CaAgGe [P6<sub>3</sub>/mmc] was studied in r2SCAN, where its density equals 5.606 g cm⁻³, its mean distance to the closest neighbouring atom equals 2.820 Å, its lattice parameter along the a axis equals 4.559 Å, its c equals 7.260 Å and its mean bond length between the Ag site and its 3 nearest neighbours equals 2.632 Å.

Within HSE06, Tl2BiOF5 [I4mm] (on the lattice of Cs2BiOF5) is found to have a calculated E<sub>g</sub>^dir of 3.901 eV.

Within v2-sregTM, Ca<sub>4</sub>GeSe<sub>5</sub> [I4] (remark: doubtful) is found to have an electron band mass of 0.42 m0.

Cu<sub>4</sub>HgO<sub>5</sub> [I4/m] was studied in r2SCAN, where its atomic volume equals 10.5 Å³ per atom.

HfTi<sub>2</sub>Au<sub>2</sub>NiAl<sub>3</sub> [Amm2] was studied in PBEsol, where its density of states N(E) averaged over approximately E<sub>F</sub> ± 0.2 eV equals 0.519 states/eV per atom, its Hill shear modulus equals 59.20 GPa, its E<sub>Hill</sub> equals 156.8 GPa, its Voigt-Reuss-Hill Poisson ratio ν<sub>VRH</sub> equals 0.325, its polycrystalline P-wave velocity equals 4.968 km s⁻¹ and its S-wave velocity of the polycrystalline material equals 2.531 km s⁻¹.

Within HSE06, SrCaAlNbO<sub>6</sub> [F-43m] is found to have a calculated band gap of 4.61 eV.

phenacite-type germanium nitride (-3% biaxial strain in the (10-10) plane, other dimensions held) was studied in evGW0@r2SCAN, where its calculated E<sub>g</sub>^dir equals 4.846 eV.

Within mBEEF, GaAl2Sb3 [I-4m2] is found to have an atomic volume of 29.4 Å³ per atom.

Within SevenNet-l3i5 (machine-learned potential), MgNa<sub>2</sub>SnTe<sub>4</sub> [I-4] (on the lattice of MgAg2SnTe4) (remark: without LO-TO splitting) is found to have an ω<sub>max</sub>(Γ) of 238 cm-1.

Within PBEsol, Mg<sub>2</sub>CuInSe<sub>4</sub> [I-42m] is found to have a ΔH<sub>f</sub> of -0.79 eV/atom.

ZrVAl<sub>2</sub> [I4/mmm] was studied in r2SCAN, where its ΔH<sub>f</sub> equals -0.32 eV/atom.

L12 AgCu<sub>3</sub> was studied in PBEsol, where its Hill shear modulus equals 51.10 GPa, its E<sub>Hill</sub> equals 137.7 GPa, its C11 equals 186.8 GPa, its C12 equals 131.9 GPa, its C44 equals 77.34 GPa and its Voigt-Reuss-Hill Poisson ratio ν<sub>VRH</sub> equals 0.347.

Within SG4, SrCu2SiAs [I4mm] (on the lattice of SrPd2SiAs) is found to have a density of states N(E) averaged over approximately E<sub>F</sub> ± 0.2 eV of 0.267 states/eV per atom.

Ga<sub>5</sub>AlN<sub>6</sub> [C222] was studied in PET-OMat-S (machine-learned potential), where its atomic volume equals 11.6 Å³ per atom.

LaYCu2Ga6 [Amm2] was studied in HSE06, where its density of states N(E) averaged over approximately E<sub>F</sub> ± 0.2 eV equals 0.220 states/eV per atom.

Within r2SCAN+D4, Zn<sub>4</sub>HgSTe<sub>4</sub> [R3m] is found to have a ΔH<sub>f</sub> of -0.50 eV/atom.